Simulation summary

MVS gives RhYGe (110) (Pnma) (9.1 Å thick) a work function of 3.54 eV.
PBEsol gives Al<sub>2</sub>Ni (100) (I4/mmm) (10.0 Å thick) a work function of 4.62 eV.
HSE06 gives Sn<sub>6</sub>Fe<sub>4</sub>Mg (100) (I-42m) (9.8 Å thick) a work function of 4.19 eV.
PBEsol predicts that a (110) film of Cu<sub>2</sub>RuY<sub>8</sub> (roughly 10 angstroms thick, using the ordered phase's crystallographic axes) has a work function of 3.03 eV.